Computed values

DFT-HSE06 gives trigonal Ca2Ag2Sn2Te5 (#156) a calculated direct band gap of 1.09 eV.
DFT-r2SCAN predicts that tetradymite Bi2Te2S (#166) has a net magnetic moment μ of 0.00 μB/atom.
DFT-r2SCAN predicts that tetragonal LaGaSb2 (#122) has an E_f of -0.82 eV atom⁻¹.
rev-vdW-DF2 predicts that tetragonal ThNCl (#129) has a theoretical density of 8.10 g cm⁻³ and an energy relative to competing phases of -295 meV/atom.